Simulation summary

tetragonal Ni<sub>2</sub>V<sub>5</sub>Ta [P-4m2] by SOGGA => average volume per atom 12.9 Å^3/atom